Simulation summary

Compound	Space group	System	Theory	Time of maximum potential energy [fs]	PKA displacement magnitude Δr at maximum E_pot [Å]	Minimum C–C pair separation r_min attained in the simulation box [Å]	Closest approach between any carbon atom and any silicon atom in the cell [Å]	Minimum Si–Si pair separation r_min attained in the simulation box [Å]
SiC	No. 186	struck C lattice atom, 4H polytype, on one of the polytype's inequivalent sites, bonded to 4 Si, 192-atom cell at 0 K, kicked about 3° off [0001], 68° from pointing at a bonded neighbour, on a line that passes 0.2 Å from the Si atom 3.1 Å ahead, one trajectory after a recoil of 97.2 eV	r2SCAN molecular dynamics	55.1	2.91	1.15	0.87	1.64